DFT results

4H-SiC (P63mc), Si-site Li (Li(Si)) (site 1 of 2), 1 in every 16 substituted by DFT (r2SCAN) → lattice constant a 3.086 Å, lattice constant c 10.15 Å, mean distance from the doped site to its 4 nearest neighbours 2.102 Å, change in volume per atom 1.410 %
TaRhNiZn (I-4m2) by DFT (r2SCAN) → lattice constant a 3.884 Å, lattice constant c 7.250 Å